GeHo₂MgO₆ [P2₁/c] by DFT (r2SCAN) -> density 8.04 g/cm³, energy above competing phases -7 meV/atom
Ge₂SSe [P2₁/m] by r2SCAN+rVV10 -> density 4.76 g/cm³, energy above competing phases 30 meV/atom, cohesive energy 3.72 eV/atom
Heusler Cu₂InTi by DFT (r2SCAN) -> density 8.08 g/cm³, energy above competing phases 3 meV/atom, cohesive energy 3.88 eV/atom, states at Fermi level 0.45 per eV per atom
Ga₃O₁₂Sc₂Y₃ [Ia3̄d] by DFT (r2SCAN) -> density 5.18 g/cm³, energy above competing phases -23 meV/atom, cohesive energy 6.41 eV/atom [lab value: density 5.2 g/cm³ (garnet)]
Cu₂Se₃ [Fdd2] by B3LYP -> density 4.86 g/cm³, energy above competing phases 124 meV/atom
BaGdKO₆W [F4̄3m] by DFT (r2SCAN) -> density 6.87 g/cm³, energy above competing phases 1 meV/atom, cohesive energy 6.14 eV/atom
B₄HfMg [P6/mmm] by DFT (r2SCAN) -> density 6.94 g/cm³, energy above competing phases 30 meV/atom, cohesive energy 6.08 eV/atom, states at Fermi level 0.11 per eV per atom
GdO₆TaTi [P312] by r2SCAN+U -> density 6.99 g/cm³, energy above competing phases 41 meV/atom